Relaxed structures from a DFT study of a free-standing (111) film of 5 cation layers cut from monoclinic (P21/c) Hf0.5Zr0.5O2; Hf and Zr in alternate planes, with 3 NH3 taken up on each face per 49 Å² cell

They can include metastable forms, forms that only their symmetry keeps from distorting, and reference structures, such as a clean host or a free molecule. Many lattices were held, and may come from another functional. Learned potentials proposed many of the starting structures, and made any amorphous part.

A film (18 H, 10 Hf, 6 N, 40 O and 10 Zr atoms), relaxed in r2SCAN+rVV10:
84
Lattice="7.2949 0 0 -3.1298 6.7151 0 0 0 31.5" pbc="T T F"
H 5.084 0.164 6.981
H 4.272 1.578 7.25
H -0.8 3.978 7.527
N 4.514 0.677 7.643
H 4.414 3.849 7.733
H 3.39 5.144 7.658
H 3.637 0.163 7.802
H 0.77 3.737 7.904
N -0.181 3.587 8.225
N 4.098 4.682 8.215
H -0.336 2.575 8.393
H -2.386 5.335 8.377
O -1.039 6.174 8.95
O -0.285 1.091 9.34
O 1.719 5.353 9.339
O 3.421 2.1 9.607
Zr 5.184 0.619 10.019
Zr 1.672 1.065 10.088
Hf 3.181 4.125 10.302
Hf -0.139 4.78 10.255
O 1.251 3.201 10.678
O 5.247 4.171 10.719
O 0.123 6.632 11.174
O 3.079 5.935 11.331
O 5.54 1.642 11.793
O 1.104 0.953 12.096
O 3.276 3.35 12.265
O -0.142 4.406 12.464
Zr 5.271 3.4 12.785
Zr 1.372 2.942 12.924
Hf 6.518 0.233 13.064
Hf -0.483 6.476 13.19
O -2.39 5.509 13.512
O 1.5 6.556 13.695
O -0.476 2.201 13.917
O 2.378 1.504 14.2
O 1.87 3.973 14.629
O 4.675 3.24 14.874
O -0.413 5.582 15.115
O 3.459 6.684 15.301
Zr -2.332 5.207 15.73
Zr 1.564 5.697 15.689
Hf 2.818 2.546 15.905
Hf 6.222 2.051 15.963
O 4.313 1.096 16.345
O 0.907 2.164 16.501
O 3.117 4.488 16.784
O -1.354 3.772 17.018
O -1.842 6.248 17.447
O 0.952 5.519 17.723
O 6.297 1.191 17.913
O 2.848 2.26 18.136
Zr 0.972 1.261 18.47
Zr 4.38 0.806 18.56
Hf -0.916 4.806 18.725
Hf 2.521 4.331 18.847
O 0.587 3.385 19.207
O 4.499 4.438 19.375
O 2.547 0.021 19.601
O 2.296 6.119 19.763
O 4.787 1.859 20.268
O 0.47 1.112 20.53
O 2.542 3.565 20.865
O -0.837 4.55 21.058
Zr 0.601 3.008 21.385
Zr 4.55 3.59 21.442
Hf 5.779 0.397 21.49
Hf -1.156 6.589 21.626
O 4.191 5.761 21.995
O 0.852 6.648 22.219
O 6.164 2.247 22.341
O 1.758 1.646 22.689
H 2.552 2.084 23.095
H 0.969 5.173 23.174
N 1.019 4.158 23.373
N 3.939 3.27 23.546
H 1.961 3.888 23.646
N -1.315 5.867 23.93
H 4.538 2.614 24.038
H -1.668 4.917 24.039
H 0.372 3.86 24.091
H 3.699 4.01 24.198
H -2.054 6.497 24.225
H -0.505 6.026 24.519

A film (18 H, 10 Hf, 6 N, 40 O and 10 Zr atoms), relaxed in r2SCAN+rVV10:
84
Lattice="7.2949 0 0 -3.1298 6.7151 0 0 0 31.6" pbc="T T F"
H 5.081 0.162 6.983
H 4.269 1.577 7.249
H -0.793 3.984 7.526
N 4.512 0.677 7.644
H 4.422 3.846 7.741
H 3.396 5.139 7.655
H 3.636 0.163 7.806
H 0.776 3.741 7.906
N -0.176 3.591 8.225
N 4.101 4.68 8.217
H -0.333 2.579 8.392
H -2.385 5.335 8.381
O -1.038 6.175 8.954
O -0.283 1.096 9.34
O 1.721 5.355 9.341
O 3.422 2.101 9.61
Zr 5.187 0.621 10.019
Zr 1.673 1.067 10.09
Hf 3.183 4.127 10.304
Hf -0.137 4.782 10.258
O 1.254 3.203 10.681
O 5.251 4.168 10.72
O 0.124 6.633 11.178
O 3.087 5.939 11.328
O 5.538 1.642 11.796
O 1.106 0.956 12.099
O 3.278 3.358 12.269
O -0.14 4.407 12.468
Zr 5.274 3.402 12.785
Zr 1.376 2.945 12.931
Hf 6.522 0.233 13.063
Hf -0.481 6.478 13.194
O -2.385 5.51 13.513
O 1.504 6.549 13.696
O -0.478 2.202 13.917
O 2.386 1.508 14.201
O 1.869 3.975 14.636
O 4.675 3.243 14.881
O -0.41 5.588 15.123
O 3.462 6.684 15.299
Zr -2.33 5.208 15.737
Zr 1.568 5.704 15.69
Hf 2.824 2.55 15.913
Hf 6.215 2.048 15.958
O 4.314 1.092 16.34
O 0.907 2.152 16.49
O 3.108 4.499 16.793
O -1.338 3.766 17.021
O -1.852 6.235 17.451
O 0.963 5.536 17.753
O 6.288 1.179 17.91
O 2.867 2.268 18.129
Zr 0.967 1.276 18.45
Zr 4.396 0.809 18.587
Hf -0.883 4.81 18.721
Hf 2.509 4.343 18.862
O 0.619 3.367 19.179
O 4.513 4.39 19.354
O 2.51 0.077 19.565
O 2.28 6.097 19.856
O 4.739 1.805 20.317
O 0.354 1.108 20.485
O 2.544 3.569 20.892
O -0.77 4.582 20.97
Zr 0.63 2.973 21.411
Zr 4.598 3.641 21.355
Hf -1.189 6.682 21.542
Hf 5.73 0.421 21.608
O 4.351 5.677 22.029
O 6.058 2.393 22.318
O 0.763 6.666 22.264
O 1.54 1.571 22.694
H 2.862 2.401 23.304
H 0.814 5.216 23.256
N 3.68 3.044 23.484
N 0.674 4.207 23.464
H -0.061 0.846 23.834
H -0.273 4.056 23.797
N 6.353 0.327 23.946
H 4.411 2.536 23.965
H 3.391 3.827 24.056
H 1.304 3.853 24.172
H 3.459 6.121 24.293
H 5.764 0.804 24.617
